Computed values

When the CoCu(11-20) surface [R-3m, rhombohedral] (6.2 Å film) is calculated with r2SCAN+rVV10, the average DOS within approximately ±0.2 eV of the Fermi level is 0.575 states/eV per atom, the spin polarization P close to the Fermi level is -49.28 % and the max. atomic spin moment m_s is 2.099 Bohr magnetons.

We ran DFT (LDA) on WRu5Al4 [P4/mmm] and found that its average DOS within approximately ±0.2 eV of the Fermi level is 0.741 states/eV per atom.

We ran DFT-r2SCAN on Ge2Rh2U [P4/nmm, tetragonal] (remark: not the ground state) and found that its average DOS within approximately ±0.2 eV of the Fermi level is 0.838 states/eV per atom, its spin polarization P close to the Fermi level is 49.59 % and its max. atomic spin moment m_s is 2.361 Bohr magnetons.

We ran HISS on the (101) surface of U2SbN2 [I4/mmm] (3.6 Å film) and found that its average DOS within approximately ±0.2 eV of the Fermi level is 0.208 states/eV per atom, its spin polarization P close to the Fermi level is 55.96 % and its max. atomic spin moment m_s is 1.478 Bohr magnetons.